First-principles data

formula  space group  system  method  remark  result
Na2ThF6  P-31m  (11-20) surface, 5.6 Å film  HSE12+SOC  -  EA 1.2 eV
GaAlIn₃P₅  Pm  -  GFN1-xTB (tight binding)  -  alloy formation enthalpy from the R3m parent compounds In₃Al₂P₅ and In₃Ga₂P₅ -12.86 meV/atom
TaSmNaKO₅ (100)  P4/nmm  11.3 Å film  PBEsol  doubtful: the cells may differ in a second way, such as a distortion that only some of them made, so their differences needn't come from the stated change  extent of the slab's atomic coordinates along the surface normal 12.15 Å
ScY₄Se₇  Cm  neutral Y monovacancy (site 2 of 4), 36-atom cell, from the pure elements  MACE-MPA-0 (machine-learned potential)  -  defect formation enthalpy ΔHf 2.8 eV
Au₄Pd₂Ti  C2/m  Sc incorporated on the Ti sublattice, 1 in 4  r²SCAN  -  DOS within ~0.4 eV of EF 0.476 states/eV per atom
SnVS₃Se  Ima2  -  HSE06  -  largest local magnetic moment (spin contribution) 1.157 Bohr magnetons
SnNiSc  -  (100) slab, about 10 Å thick, with Si for the outermost Sn  PBEsol  -  work function φ 4.4 eV
AlCr₆P  Pm3̄  Se incorporated on the P sublattice, 1 in 4  LDA  doubtful: it includes the strain energy of another functional's geometry  substitution energy E_sub 2.1 eV
CuAlTe2  I-42d  Fe substituting for Cu, 1 in 8  PBEsol+DMFT  -  maximum dynamically screened moment of a d shell in the paramagnetic state 2.850 Bohr magnetons; instantaneous d-shell moment (maximum over sites) 2.906 Bohr magnetons
ScAlO3 perovskite  Pnma  Mn substituting for Al, 1 in 8  HSE06  -  cell length a 5.215 Å; unit-cell parameter b 7.318 Å; length of lattice vector c 4.920 Å; mean dopant–neighbour distance over the 6 closest atoms 1.977 Å; relative change in volume per atom 1.511 %
ordered W₀.₅Mo₀.₅Pt₂  -  (110) slab, about 8 Å thick  HSE06  -  work function φ 5.0 eV
CrMgRbF₆ (112̄0)  P312  7.8 Å film  r²SCAN  -  net spin moment 0.3 μB per atom